At the DD-PBE0 on HSE06 geometries level, As on Ga's site next to a vacancy of Ga in zinc-blende GaAs (space group F-43m) (charge -2, spin 1/2, about Cs symmetry, nucleus: As with 3 Ga at 2.47 to 2.51 Å and 1 As at 2.54 Å, 4.19 Å from the atom with the most spin, mean of 2 alike) (remark: the isotropic part lacks core polarization) shows a Fermi contact hyperfine constant of ⁷⁵As of 157 MHz and a b(⁷⁵As) (anisotropic hf term, A∥ = a + 2b) of 43.5 MHz.